Simulation summary

La5Si3O (P6_3/mcm), substitutional nitrogen on the oxygen site (N(O)), 1 of 4 replaced by BLYP → density of states within about 0.4 eV of the Fermi energy 0.647 states/eV per atom
Ag2Cu2Al3 (R3m), Co substituting for Cu (next to 6 Al and 6 Cu), 1 in 8 by r2SCAN meta-GGA → density of states within about 0.4 eV of the Fermi energy 0.328 states/eV per atom
TaMo3Se8 (P-6m2), Te substituting for Se (site 4 of 4), 1 in 24 by rev-vdW-DF2 → density of states within about 0.4 eV of the Fermi energy 0.236 states/eV per atom
Hf2NiSi3 (Fmmm) by r2SCAN+rVV10 → density of states within about 0.4 eV of the Fermi energy 0.239 states/eV per atom
Ca4Au2Ge (R-3m), substitutional sodium on the calcium site (Na(Ca)) (5-fold site), 25% Na substitution by rMS-RPBEl (remark: doubtful: the average over energy may be far from the value at the Fermi level itself, and can even change the other way) → density of states within about 0.4 eV of the Fermi energy 0.356 states/eV per atom
Sc4AuSe3 (P2/c) by GGA-PBEsol → density of states within about 0.4 eV of the Fermi energy 0.559 states/eV per atom
Co7Ni (Fm-3m), substitutional iridium on the cobalt site (Ir(Co)) (next to 12 Co), 3.57% Ir substitution by r2SCAN+rVV10 → density of states within about 0.4 eV of the Fermi energy 0.857 states/eV per atom, spin polarization around the Fermi energy -69.21 %, net magnetic moment of the simulation cell (spin only) 53.93 μ_B, highest spin moment of any atom 1.978 μ_B
Hf3ZrCN2 (R3m), substitutional phosphorus on the nitrogen site (P(N)) (next to 6 Hf), 1 of 8 replaced by GGA-PBEsol → density of states within about 0.4 eV of the Fermi energy 0.467 states/eV per atom
SrCa2LaIr (P4/mmm), substitutional scandium on the strontium site (Sc(Sr)), 25% Sc substitution by OFR2 → density of states within about 0.4 eV of the Fermi energy 0.822 states/eV per atom
Sn3Si2 (Imm2) by r2SCAN meta-GGA → density of states within about 0.4 eV of the Fermi energy 0.069 states/eV per atom
VSnO2 (R-3m) by HSE06 hybrid DFT → density of states within about 0.4 eV of the Fermi energy 0.105 states/eV per atom, spin polarization around the Fermi energy 3.28 %, highest spin moment of any atom 1.694 μ_B
Ta2CrMn3 (R-3m) by DFT-LDA → density of states within about 0.4 eV of the Fermi energy 1.348 states/eV per atom, spin polarization around the Fermi energy 7.76 %, highest spin moment of any atom 0.897 μ_B
Sc7Te (Cmcm) by r2SCAN+SOC → density of states within about 0.4 eV of the Fermi energy 1.201 states/eV per atom
ZrNi2Al5 (C2/m) by HSE12 → density of states within about 0.4 eV of the Fermi energy 0.176 states/eV per atom
La8Sn5P (I-4), neutral tin interstitial (Sn(i)), 28-atom simulation cell by r2SCAN meta-GGA → density of states within about 0.4 eV of the Fermi energy 0.713 states/eV per atom
VCo3Si5 (I-4m2), Ni substituting for Co (next to 8 Si), 1 in 12 by DFT-LDA → density of states within about 0.4 eV of the Fermi energy 0.339 states/eV per atom